DFT results

## monoclinic Li5SiP3 (space group Cc)
HSE06 hybrid DFT results
computed electronic band gap: 2.01 eV